## bare RuAl(110), surface Ru atom (bonded to 6 Al and 4 Ru, and to O and C of the adsorbate; 0.1 Å above the adsorbate-free surface's top heavy atom; one of 2 alike) beside reacted Cr(CO)6 (split into C5CrO5 (on Al and Ru) and CO (on Al and Ru)), coverage 1.00 per nm²
PBEsol ΔSCF on r2SCAN+rVV10 geometries results
remark: its lab check passed, but had no case like this; other products may be lower
Ru 3d5/2 chemical shift referenced to the substrate's own Ru 3d5/2 line: 0.23 eV